DFT results

Formula  Space group  System  Method  Result
V2Be3Ge  P63/mmc  -  r2SCAN meta-GGA  shear modulus G 152 GPa; Young's modulus 354 GPa
LiNiF3  #161  element: Ni  PBEsol+U+V  average Hubbard interaction ⟨U⟩ by the linear-response (LR) method 7.39 eV; metal–ligand Hubbard ⟨V⟩ (LR) 1.03 eV; d-projected weight at the valence-band maximum (VBM) within PBEsol+U+V 25 %
Ba2SiTe4  #11  -  DFT (PBE)  calculated bandgap energy 1.10 eV
La2Mn2Ge3Si  #119  -  r2SCAN meta-GGA  largest atomic magnetic moment 3.66 μ_B; magnetization 0.02 T; abs((N_↑ − N_↓)/(N_↑ + N_↓)) at E_F 14 %; energetic preference for ferromagnetism over the lowest-lying alternative ordering -131.9 meV per magnetic atom